Calculated properties

Calculations on Ag2O21P6Ta2 (P63/m, hexagonal) with r²SCAN yield a field gradient Vzz (Ta) of 1.99 ×10²¹ V/m², a field gradient's asymmetry (Ta) of 0.00, a quadrupole coupling size (Ta) of 152 MHz, a highest NQR line (Ta) of 32.6 MHz, a field gradient Vzz (P) of -5.44 ×10²¹ V/m² and a field gradient's asymmetry (P) of 0.59. Calculations on Ba4NaO12Re3 (Im-3m, cubic) with r²SCAN yield a field gradient Vzz (Na) of 0.00 ×10²¹ V/m², a field gradient Vzz (Ba) of 1.67 ×10²¹ V/m², a field gradient's asymmetry (Ba) of 0.00, a quadrupole coupling size (Ba) of 9.53 MHz, a highest NQR line (Ba) of 4.77 MHz and a field gradient Vzz (Re) of -28.4 ×10²¹ V/m². With r²SCAN, we obtain for Mn2MoP12 (C2/c, monoclinic) a field gradient Vzz (Mo) of -6.80 ×10²¹ V/m², a field gradient's asymmetry (Mo) of 0.06, a quadrupole coupling size (Mo) of 3.62 MHz, a highest NQR line (Mo) of 1.08 MHz, a field gradient Vzz (Mn) of -5.31 ×10²¹ V/m² and a field gradient's asymmetry (Mn) of 0.86. With r²SCAN, we obtain for GaHf2Mn2 (P4/mbm, tetragonal) a field gradient Vzz (Hf) of -14.8 ×10²¹ V/m², a field gradient's asymmetry (Hf) of 0.60, a quadrupole coupling size (Hf) of 1205 MHz, a highest NQR line (Hf) of 248 MHz, a field gradient Vzz (Mn) of 1.77 ×10²¹ V/m² and a field gradient's asymmetry (Mn) of 0.31. Calculations on AlB4Mg (Immm, orthorhombic) with r²SCAN yield a field gradient Vzz (Mg) of -0.35 ×10²¹ V/m², a field gradient's asymmetry (Mg) of 0.75, a quadrupole coupling size (Mg) of 1.68 MHz, a highest NQR line (Mg) of 0.463 MHz, a field gradient Vzz (Al) of 0.56 ×10²¹ V/m² and a field gradient's asymmetry (Al) of 0.87. With r²SCAN, we obtain for Sc3Pt4 (R-3) a field gradient Vzz (Sc) of -1.85 ×10²¹ V/m², a field gradient's asymmetry (Sc) of 0.63, a quadrupole coupling size (Sc) of 9.85 MHz and a highest NQR line (Sc) of 2.02 MHz. With r²SCAN, we obtain for AgCLa2Rh (P4/mmm, tetragonal) a field gradient Vzz (La) of -27.5 ×10²¹ V/m², a field gradient's asymmetry (La) of 0.28, a quadrupole coupling size (La) of 137 MHz, a highest NQR line (La) of 29.1 MHz, a field gradient Vzz (Rh) of -20.7 ×10²¹ V/m² and a field gradient's asymmetry (Rh) of 0.00. Calculations on Nb2Pd3Se8 (Pbam) with r²SCAN yield a field gradient Vzz (Nb) of -6.89 ×10²¹ V/m², a field gradient's asymmetry (Nb) of 0.53, a quadrupole coupling size (Nb) of 53.3 MHz and a highest NQR line (Nb) of 8.68 MHz.